Simulation summary

Crystal, Case, Theory, Remark, Result
unpassivated Si(100) reconstructed into asymmetric dimers with p(2×2) periodicity, "gain peak (mostly the antisymmetric deformation of CH3 bonded to N) in the infrared difference spectrum (after less before, reacting groups only, field normal to the surface, 20 cm-1 line width) of the step SiMe3(NMe2) → SiMe3* + NMe2*, 1.2 nm² supercell", r²SCAN+rVV10, the product may have lower forms, harmonic frequency 1505 cm-1
amorphous SiO2 with 4.1 OH per nm², "band of the twist of CH2 bonded to two C (one mode per cell) at the reacting site after the step O-H* + Si(nPr)Cl3 → O-Si(nPr)Cl2* + HCl, 1.5 nm² cell", r²SCAN+rVV10, "such values missed their lab check in r2SCAN+rVV10; one small patch, and a learned potential made the glass; the product may have lower forms", harmonic frequency 1328 cm-1; harmonic frequency with H replaced by D 973 cm-1